Simulation summary

When tricarbonyl(trimethylenemethane)ruthenium adsorbed on a full inhibitor layer of acetylacetone (enol) (bound by Hacac → C5H7O2* + ½ H2; 2.7 per nm²), less one molecule per cell, on Cu (111), bare (A = 1.48 nm² per cell) is calculated with transition-state theory on rev-vdW-DF2//r²SCAN+rVV10 (remark: not checked against measurements; the inhibitors move aside, over an unknown barrier; with estimated vibrations), the log10(k_des/s⁻¹) for molecular desorption at 150 °C is 12.4.
We ran transition-state theory on r²SCAN+rVV10 on tetrakis(dimethylamido)hafnium adsorbed on (-111) facet of monoclinic HfO2 bearing 2.3 terminal and 6.9 bridging chlorine atoms per square nanometer (A = 1.31 nm² per cell) (remark: not checked against measurements; includes the strain of a crowded layer) and found that its log10(k_des/s⁻¹) for molecular desorption at 150 °C is 11.9.